| Crystal | System | Functional | Remark | Isotropic ⁶⁹Ga hyperfine coupling [MHz] | Principal ⁶⁹Ga hyperfine value (smallest in size) [MHz] | Principal ⁶⁹Ga hyperfine value (middle in size) [MHz] | Principal ⁶⁹Ga hyperfine value (largest in size) [MHz] |
|---|---|---|---|---|---|---|---|
| a-InGaZnO4 | Ga atom (neighbours O at 1.83, 1.83 and 1.85 Å; nearest metal Zn at 3.03 Å; 1.85 Å from the defect) with the most spin in its sphere at an O vacancy (charge +1; the missing O was bonded to 1 In, 1 Ga and 1 Zn; nearest metals Ga at 1.9 Å, Zn at 2.3 Å, In at 2.5 Å, Zn at 3.2 Å and In at 3.4 Å) | LAK on r2SCAN geometries | not checked against measurements; a learned potential made the glass; it may ionize in a larger cell; the isotropic part lacks core polarization; this form is never the stable one in HSE06 | 1941 | 1874 | 1875 | 2072 |
| amorphous Ga-Zn oxide (Ga:Zn = 2:1) | Ga atom (neighbours O at 1.83, 1.85, 1.85 and 1.89 Å; nearest metal Ga at 3.13 Å; 4.19 Å from the defect) at an O vacancy (charge +1; the missing O was bonded to 3 Ga; nearest metals Ga at 1.8 Å, Ga at 1.8 Å, Ga at 2.6 Å, Ga at 3.5 Å and Ga at 3.5 Å) | LAK on r2SCAN geometries | not checked against measurements; a learned potential made the glass; the isotropic part lacks core polarization; this form is never the stable one in HSE06 | 27.0 | 25.3 | 25.6 | 30.1 |
| amorphous In-Ga-O with In:Ga = 3:1 | Ga atom (neighbours O at 1.83, 1.89, 1.89 and 2.06 Å; nearest metal In at 2.96 Å; 1.69 Å from the defect) at an O vacancy (charge +1; the missing O was bonded to 3 In and 1 Ga; nearest metals Ga at 1.7 Å, In at 1.9 Å, In at 2.4 Å, In at 3.2 Å and Ga at 3.4 Å) | HSE06 on r2SCAN geometries | not checked against measurements; a learned potential made the glass; it may ionize in a larger cell; this method's Ga and In couplings were 30 to 70% too small in two measured radicals; the isotropic part lacks core polarization; this form is never the stable one in HSE06 | 787 | 754 | 757 | 852 |
| amorphous multicomponent oxide with In, Ga and Zn cations in a mole ratio of 3:2:1 | Ga atom (neighbours O at 1.84, 1.85, 1.89 and 1.97 Å; nearest metal In at 3.15 Å; 7.52 Å from the defect) at an O vacancy (charge +1; the missing O was bonded to 1 In, 1 Ga and 1 Zn; nearest metals Zn at 2.1 Å, In at 2.4 Å, Ga at 2.4 Å, Ga at 2.6 Å and Zn at 3.2 Å) | r²SCAN | not checked against measurements; a learned potential made the glass; this method's Ga and In couplings were 30 to 70% too small in two measured radicals; the isotropic part lacks core polarization; this form is never the stable one in HSE06 | 66.2 | 62.6 | 62.9 | 73.1 |